Computed values

Cs2ZnP2Se6 (P-1) by r2SCAN+rVV10 => formation energy per atom -0.79 eV atom⁻¹
Hf4Co2AsP (Pm) by r²SCAN => electron occupation of the 4p subshell per arsenic atom 3.8, occupied As 4p band center relative to the Fermi level -4.41 eV, electron occupation of the 3p subshell per phosphorus atom 3.8, occupied P 3p band center relative to the Fermi level -4.53 eV
Cr2NiPt5 (Pbam) by r²SCAN => plasma frequency ω_p 3.68 eV, square root of the mean-square Fermi velocity 3.10 ×10⁵ m/s, electrical resistivity times electron MFP 13.1 ×10⁻¹⁶ Ω m², minimum plasma energy ħω_p 3.40 eV, ω_p,max 3.82 eV, product of resistivity and electron mean free path along the most favourable axis 11.9 ×10⁻¹⁶ Ω m²
Sr2AcBiO6 (P21/c) by r²SCAN => cell volume per atom 16.4 Å3/atom
Na4MgGe2Se6 (C2) by r²SCAN => hole effective mass along a* 1.1 m_0, m_h* along b 2.1 m_0, effective mass of holes in the c direction 7.8 m_0
Mg2PdZn5 (I4/mmm) by r²SCAN => real part of the dielectric function at 633 nm -25, absorptive part ε_2 of the complex permittivity for 633 nm light 18
ScAg2Zn (F-43m) by r²SCAN => cell volume per atom 17.4 Å3/atom
ScTi2O5 (Cc) by r2SCAN+U => 44 component of the elastic stiffness tensor in Voigt notation 89.7 GPa, 55 component of the elastic stiffness tensor in Voigt notation 81.3 GPa, 66 component of the elastic stiffness tensor in Voigt notation 93.2 GPa, 15 component of the elastic stiffness tensor in Voigt notation 27.0 GPa, 25 component of the elastic stiffness tensor in Voigt notation 10.6 GPa, 35 component of the elastic stiffness tensor in Voigt notation -11.1 GPa
YPt2In (Amm2) by r²SCAN => electron occupation of the 5p subshell per indium atom 2.1, occupied In 5p band center relative to the Fermi level -3.43 eV
SrAgGa2Si (Imm2) by r²SCAN => 450 nm reflectance 57 %, 550 nm reflectance 54 %, 633 nm reflectance 48 %, 650 nm reflectance 47 %
K2TlNpCl6 (P2_1/c) by r2SCAN+U => mean Bader charge on potassium atoms 0.88 e, mean Bader charge on thallium atoms 0.76 e, mean Bader charge on neptunium atoms 2.10 e, mean Bader charge on chlorine atoms -0.77 e
La4FeCl5 (C2/m) by r2SCAN+rVV10 => lanthanum 5d density of states at the Fermi energy per eV per lanthanum atom 0.23, lanthanum 4f density of states at the Fermi energy per eV per lanthanum atom 0.040, iron 3d density of states at the Fermi energy per eV per iron atom 0.093, chlorine 3p density of states at the Fermi energy per eV per chlorine atom 0.005
NiPt3Ga (Cmcm) by r²SCAN => volume magnetization μ_0M 0.20 T, electron spin polarisation at ε_F -35 %
Na2HfI6 (R-3) by r2SCAN+rVV10 shifted to the HSE06 gap => refractive index perpendicular to the c axis at 589 nm 2.23, refractive index at 589 nm for light polarized along c 2.26
CuNiCoO4 (C2/m) by r2SCAN+U => mean Bader charge on copper atoms 1.17 e, mean Bader charge on nickel atoms 1.44 e, mean Bader charge on cobalt atoms 1.52 e, mean Bader charge on oxygen atoms -1.03 e
Nb5H4 (I4/m) by r²SCAN => free-carrier plasma energy without interband screening 4.15 eV, lowest plasmon energy 21.19 eV, fraction of incident sunlight absorbed by an opaque specimen 42 %, T_lum (film thickness 10 nm) 21 %, hyperbolic bandwidth 0.00 eV, mean imaginary part of the interband dielectric function from 800 to 2500 nm 40
LiMgInO3 (Imm2) by HSE06 => computed minimum direct energy gap 4.52 eV, bandgap calculated with spin–orbit coupling (SOC) 4.21 eV
C7H6ClFN2S (P-1) by r2SCAN+rVV10 => distance between the nearest carbon and chlorine atoms 1.73 angstrom
RaMn2F6 (P-31m) by r2SCAN+U shifted to the HSE06 gap => photon energy hν at the 1 per micron onset of direct absorption 5.93 eV, computed absorption threshold measured from the band-gap energy 1.60 eV, photon energy hν at the 10 per micron onset of direct absorption 8.68 eV, direct-transition absorption coefficient α(589 nm) 0.00 per μm, ideal solar cell efficiency for a 0.5 μm thick absorber with direct absorption only 0.0 %
YPt4Ga2Al (R-3m) by r²SCAN => EFG V_zz (Y) -0.41 ×10²¹ V/m², EFG asymmetry parameter η at the Y site 0.00, EFG V_zz (Ga) 10.0 ×10²¹ V/m², EFG asymmetry parameter η at the Ga site 0.00, magnitude of C_Q(Ga) 41.4 MHz, highest ν_NQR(Ga) 20.7 MHz
beryllium phosphate (C2/c) by r²SCAN => r2SCAN gap without SOC 7.39 eV
C11H10N2O (Cc) by r2SCAN+rVV10 shifted to the HSE06 gap => zero-frequency electronic refractive index 1.79, optical dielectric constant 3.20, real refractive index (589 nm) 1.83, optical anisotropy Δn in the long-wavelength limit 0.316, refractive-index anisotropy at 589 nm 0.358, Abbe number 25
Cs3LaPu2Te6 (C2/m) by r2SCAN+rVV10 => EFG V_zz (La) 2.86 ×10²¹ V/m², EFG asymmetry parameter η at the La site 0.09, magnitude of C_Q(La) 14.2 MHz, highest ν_NQR(La) 3.05 MHz
Zr4C2Se (R-3m) by r²SCAN => density of states at the Fermi energy 0.33 per eV per atom